Q: What does DFT (r2SCAN) give for a Si_Ga-Si_Ga pair in InGaZnO₄ [P2/m, no. 10] (Ga and Zn ordered in rows, charge +2, Ci but nearly C2h symmetry, local vibrational mode: the highest of 8) (remark: its lab check passed, but had no case like this)?
A: The vibrational isotope shift Δν in the harmonic approximation with both Si atoms of the complex changed from ²⁸Si to ³⁰Si is -12.0 1/cm.

Q: What does rev-vdW-DF2 give for the band of the C-H stretch of CH bonded to three Si (12 modes per cell) on 4H-SiC(000-1), with one H on each top C atom (1.0 nm² cell) (remark: not checked against measurements)?
A: The IR intensity per cell with the field normal to the surface is 31 km/mol.